{"formula": "trigonal Ge2In3O14Sr3Ta", "sg": "P321, no. 150", "xc": "SCAN", "remark": "doubtful: it includes the strain energy of another functional's geometry", "formation energy per atom [eV atom⁻¹]": -2.48}